Simulation summary

Q: What does r2SCAN+rVV10 give for orthorhombic C₂H₃N (Cmc2₁)?
A: The field gradient Vzz (N) is -7.52 ×10²¹ V/m², the field gradient's asymmetry (N) is 0.00, the quadrupole coupling size (N) is 3.72 MHz and the highest NQR line (N) is 2.79 MHz.